Calculated properties

With DFT (LDA), we obtain for a slab cut parallel to the (100) plane of In2Te (around 9 Å in thickness) an average DOS within approximately ±0.2 eV of the Fermi level of 0.349 states/eV per atom.

With DFT-PBEsol, we obtain for Ba2AgSbO6 (space group I4/m, tetragonal) a single-crystal elastic constant C33 of 120.8 GPa, a single-crystal elastic constant C44 of 21.55 GPa, a polycrystalline Poisson's ratio ν (Hill average) of 0.344, a polycrystalline longitudinal sound velocity of 4.842 km s⁻¹, a speed of sound (shear waves, polycrystal) of 2.361 km s⁻¹ and an elastic-constant Debye temperature TD of 324.6 K.